Computed values

According to DFT (r2SCAN), RbLiZnO2 in C2/m has a formation energy per atom of -1.68 eV per atom.
At the DFT (r2SCAN) level, SrCaF4 in I41/amd shows a formation energy per atom of -4.23 eV per atom.